Calculated properties

Q: What does PBEsol give for CuZnScSe3 [Cm] (remark: doubtful)?
A: The mean electronic relative permittivity is 8.952 and the long-wavelength refractive index (mean over directions) is 2.992.

Task: estimate the PBEsol result for Cs2KNaOAt2 [Immm] (remark: doubtful).
Answer: mean electronic relative permittivity 3.584 and long-wavelength refractive index (mean over directions) 1.893

Task: estimate the r²SCAN result for RbH2I [Pmmn].
Answer: mean electronic relative permittivity 2.335 and long-wavelength refractive index (mean over directions) 1.528

Q: What does r²SCAN give for KZnHgAlS4 [C2]?
A: The mean electronic relative permittivity is 5.080 and the long-wavelength refractive index (mean over directions) is 2.254.